Computed values

* silicon-I, substitutional Na atom: DD-RSH-CAM minimum Na–Si interatomic distance in charge state +1 2.66 Å, off-center displacement of Na (charge state +1) 0.91 Å, minimum Na–Si interatomic distance in charge state 0 2.67 Å, off-center displacement of Na (charge state 0) 1.05 Å, minimum Na–Si interatomic distance in charge state -1 2.70 Å, off-center displacement of Na (charge state -1) 1.11 Å
* unimolecular decomposition of TiF2(NH3)(g) to TiF(NH3)(g) and F(g): ωB97M-V//ωB97X-D3(BJ) (remark: not checked against measurements; a ground state's spin is unsure) dissociation energy at 0 K 6.73 eV
* surface reaction CH3F_ads → CH3_ads + F_ads on single-crystal Rh(211): rev-vdW-DF2 (remark: this method missed its lab check) activation barrier relative to the adsorbed reactant 0.96 eV, transition-state energy referenced to the vapor-phase reactant 0.61 eV
* HN(CH3)2* → N(CH3)2* + H* on Al/Ir-terminated IrAl(110): RPBE//rev-vdW-DF2 (remark: not checked against measurements) reaction energy with each species adsorbed separately 0.34 eV